Task: estimate the r²SCAN result for Ag2SiS3 [Cmc2_1, orthorhombic].
Answer: highest linear electro-optical (Pockels) coefficient 3.49 pm/V, max. electro-optic FOM (n³r) 53.1 pm/V and maximum electro-optic figure of merit n³r/ε (ε along the field) 5.61 pm/V

Q: What does r²SCAN+U give for CrTiF6 [P-1]?
A: The vibrational Helmholtz free energy at 50 K is 58 meV per atom, the vibrational Helmholtz free energy at 100 K is 56 meV per atom, the vibrational Helmholtz free energy at 200 K is 46 meV per atom, the vibrational Helmholtz free energy at 298 K is 28 meV per atom, the vibrational Helmholtz free energy at 600 K is -64 meV per atom and the vibrational Helmholtz free energy at 1000 K is -244 meV per atom.